Simulation summary

## methylated a-SiO2 (SiOCH model) with 2.8 Si-CH3 and 1.4 OH per nm², reaction O-[C3H9Si]* + TiBr4 → O-TiBr3* + [C3H9Si]Br at a full inhibitor layer of (dimethylamino)trimethylsilane (bound by SiMe3(NMe2) + H* → SiC3H9* + C2H7N; 0.7 per nm²), 1.45 nm² supercell, gas pressure 10 Pa
transition-state theory on optB88-vdW//r2SCAN+rVV10 results
remark: not checked against measurements; one patch of a glass that a learned potential made; the slab may have a lower form; with estimated vibrations
common logarithm of the forward reaction rate coefficient (per second, from the adsorbed state) at 400 °C: -0.7

## amorphous Al2O3 film surface with an areal OH density of 7.2/nm², reaction Mo(MeCp)(CO)2(NO) → Mo(MeCp)(CO)(NO)* + CO (Mo(MeCp)(CO)2(NO) = dicarbonyl(methylcyclopentadienyl)(nitrosyl)molybdenum) at a full inhibitor layer of bis(dimethylamino)dimethylsilane (bound by SiMe2(NMe2)2 + H* → SiC4H12N* + C2H7N; 1.8 per nm²), 1.11 nm² supercell, gas pressure 10 Pa
transition-state theory on ωB97M-V//r2SCAN+rVV10 results
remark: not checked against measurements; an unconfirmed saddle; one patch of a glass that a learned potential made; the slab has a lower form; with estimated vibrations
common logarithm of the forward reaction rate coefficient (per second, from the adsorbed state) at 250 °C: -6.4

## amorphous HfO2 film surface with an areal OH density of 6.7/nm², reaction [C4H9S]* + Hf(NMe2)4 → NMe2* + [C4H9S]Hf(NMe2)3 (Hf(NMe2)4 = tetrakis(dimethylamido)hafnium) at a full inhibitor layer of butanethiol (bound by BuSH + OH* → C4H9S* + H2O; 3.3 per nm²), 1.19 nm² supercell, gas pressure 10 Pa
transition-state theory on HSE06-D3(BJ)//r2SCAN+rVV10 results
remark: not checked against measurements; from a constrained structure, not a true saddle; one patch of a glass that a learned potential made; with estimated vibrations
common logarithm of the forward reaction rate coefficient (per second, from the adsorbed state) at 250 °C: -3.3

## bare Ru(0001), reaction [C2H3O2]* + Hf(NEtMe)4 → NEtMe* + [C2H3O2]Hf(NEtMe)3* (Hf(NEtMe)4 = tetrakis(ethylmethylamido)hafnium) at a full inhibitor layer of acetic acid (bound by AcOH → C2H3O2* + ½ H2; 7.6 per nm²), less one molecule per cell,, 1.57 nm² cell, gas at 10 Pa
transition-state theory on rev-vdW-DF2//r2SCAN+rVV10 results
remark: not checked against measurements; from a constrained structure, not a true saddle; with estimated vibrations
common logarithm of the forward reaction rate coefficient (per second, from the adsorbed state) at 250 °C: -20.1

## clean TiN(100) surface, reaction Ru(tmm)(CO)3 → Ru(tmm)(CO)2* + CO* (Ru(tmm)(CO)3 = tricarbonyl(trimethylenemethane)ruthenium) at a full inhibitor layer of benzenethiol (bound by PhSH → C6H5S* + ½ H2; 2.8 per nm²), 1.78 nm² supercell, gas pressure 10 Pa
transition-state theory on optB88-vdW//r2SCAN+rVV10 results
remark: not checked against measurements; a higher saddle may lie on the way; from a constrained structure, not a true saddle; its electronic state is in doubt; other bonds change too; with estimated vibrations
common logarithm of the forward reaction rate coefficient (per second, from the adsorbed state) at 250 °C: 0.4

## amorphous Si3N4 surface with 4.3 NH2 nm⁻² and 4.3 NH nm⁻², reaction Ru(tmm)(CO)3 → Ru(tmm)(CO)2* + CO (Ru(tmm)(CO)3 = tricarbonyl(trimethylenemethane)ruthenium) at a full inhibitor layer of acetylacetone (enol) (bound by Hacac + NH2* → C5H7O2* + NH3; 3.4 per nm²), less one molecule per cell,, 1.16 nm² supercell, gas pressure 10 Pa
transition-state theory on HSE06-D3(BJ)//r2SCAN+rVV10 results
remark: not checked against measurements; from a constrained structure, not a true saddle; its edge-sharing tetrahedra may be unusually reactive; one patch of a glass that a learned potential made; the slab has a lower form; with estimated vibrations
common logarithm of the forward reaction rate coefficient (per second, from the adsorbed state) at 250 °C: -5.3

## clean (110) surface of molybdenum, reaction [C6H5N]H* + Ru(EtCp)2 → [C6H5N]Ru(EtCp)* + EtCpH (Ru(EtCp)2 = bis(ethylcyclopentadienyl)ruthenium) at a full inhibitor layer of aniline (bound by aniline → C6H6N* + ½ H2; 2.6 per nm²), 1.54 nm² supercell, gas pressure 10 Pa
transition-state theory on rev-vdW-DF2//r2SCAN+rVV10 results
remark: not checked against measurements; with estimated vibrations
common logarithm of the forward reaction rate coefficient (per second, from the adsorbed state) at 250 °C: -17.9

## clean (110) surface of tungsten, reaction EtOH → C2H5O* + H* (by C-H scission; EtOH = ethanol), 1.13 nm² supercell, gas pressure 10 Pa
transition-state theory on optB88-vdW//r2SCAN+rVV10 results
remark: r2SCAN+rVV10 missed its lab check on sticking probabilities; with estimated vibrations
common logarithm of the forward reaction rate coefficient (per second, from the adsorbed state) at 250 °C: 6.6